Q: What does PBEsol give for Y7Ni2TeSe (Imm2)?
A: The formation energy is -0.8 eV per atom.

Task: estimate the PBEsol result for SrBi2HfS6 (R3).
Answer: formation energy -1.1 eV per atom

Q: What does LDA give for MoNiB2 (P21/m) (remark: doubtful: it includes the strain energy of another functional's geometry)?
A: The formation energy is -0.4 eV per atom.

Q: What does r²SCAN give for MgIn2 (C2/c)?
A: The formation energy is -0.1 eV per atom.

Q: What does BEEF-vdW give for CrFe3Ir4 (I4/mmm) (remark: doubtful: it includes the strain energy of another functional's geometry)?
A: The formation energy is 0.0 eV per atom.

Q: What does r²SCAN give for Rh6CoNiAl8 (I4/mmm)?
A: The formation energy is -1.0 eV per atom.

Task: estimate the r²SCAN+D3(BJ)-ATM+SOC result for Y2Ag2Mg2Ga (Cm).
Answer: formation energy -0.3 eV per atom

Task: estimate the MACE-MPA-0 (machine-learned potential) result for Co2PtNi2Al5 (P4/mmm).
Answer: formation energy -0.7 eV per atom